rhombohedral LaFeO3 (#167), Ca(La), doped with 12.5% calcium
functional: HSE06
density of states within about 0.4 eV of the Fermi level: 0.083 states/eV per atom
spin polarisation near the Fermi level: 100 %
net spin moment of the cell: 39 μB
largest spin moment on one atom: 4.126 μB

T′-La2CuO4 (I4/mmm), Lu substituting for La, 1 in 10
functional: r2SCAN
density of states within about 0.4 eV of the Fermi level: 0.138 states/eV per atom

Hf2Ti3MoSi4 (#6)
functional: vdW-DF-C09
density of states within about 0.4 eV of the Fermi level: 0.523 states/eV per atom

Co3Si (#194), Cr(Co), 1 of 18 replaced
functional: HSEsol
remark: doubtful: the cells may be in different spin or electronic states, so their differences needn't come from the stated change
density of states within about 0.4 eV of the Fermi level: 0.311 states/eV per atom

Ti2RhGa3 (#194), Si(Ga) (11-fold site), 1 of 18 replaced
functional: PBEsol
density of states within about 0.4 eV of the Fermi level: 0.561 states/eV per atom

FeCo4Ga3 (P4/mmm), Os substituting for Fe, 1 in 4
functional: MS-B86bl
density of states within about 0.4 eV of the Fermi level: 0.449 states/eV per atom
spin polarisation near the Fermi level: 15.54 %
largest spin moment on one atom: 2.997 μB

YRhPt2 (#123), neutral Va(Pt), 32-atom simulation cell
functional: PBEsol
density of states within about 0.4 eV of the Fermi level: 0.854 states/eV per atom

ordered Sc2S0.5Se2.5 (#12), neutral S(Se) (site 1 of 3), 30-atom simulation cell
functional: PBEsol
density of states within about 0.4 eV of the Fermi level: 0.185 states/eV per atom